First-principles data

B4 ZnO, substitutional vanadium on the Zn site, charge +1, spin 1, about C3v symmetry, nucleus: Zn with 4 O at 1.95 to 2.02 Å, 3.27 Å from the atom with the most spin, mean of 6 alike by DD-PBE0 on HSE06 geometries => quadrupole coupling eQVzz/h of ⁶⁷Zn 10.5 MHz, net spin on the atom (in its Voronoi cell) 0.003 electrons
Ni [Fm-3m, cubic], unsupported 1.1-nm-thick nanosheet with (110) faces, made, 9-atomic-layer film with current flowing along [001] at 300 K by PBEsol (remark: not checked against measurements) => ballistic conductance per width 19.4 G₀/nm, ballistic conductance per cross-sectional area 1.36 ×10¹⁵ S/m², ratio to the bulk's ballistic conductance per area 0.703, ratio to the bulk's conductivity (at the same constant relaxation time) 0.637, share of the ballistic conductance in the majority spin channel 33 %
unsupported (001) slab of rutile TiO2 (space group P42/mnm) containing 10 cation layers, 2×2 cell, 3 O replaced by 2 N, done 2 times on each face per 84 Å² by r²SCAN+rVV10 (remark: not checked against measurements; the k-mesh can miss a band edge) => ionisation energy (face with the higher vacuum level) 5.93 eV, ionisation energy (face with the lower vacuum level) 5.51 eV, electron affinity (face with the higher vacuum level) 4.04 eV, electron affinity (face with the lower vacuum level) 3.62 eV, calculated band gap (counting any surface states) 1.88 eV
low-cristobalite SiO2 (101) facet terminated by single silanols at 4.9/nm², surface O atom (bonded to H and Si, and to Fe of the adsorbate; level with the adsorbate-free surface's top heavy atom) beside the adsorbed product of the step O-Fe(C5H5)* + O3 → O-Fe(C5H5O3)* (earlier: FeCp2 binds at O-H and loses Cp as CpH), adsorbed at a surface density of 0.61 × 10¹⁴ per cm² by r²SCAN+rVV10 (remark: the product may have lower forms) => bond length O-H 0.97 Å, bond length O-Si 1.67 Å, bond length O-Fe (to the adsorbate) 2.18 Å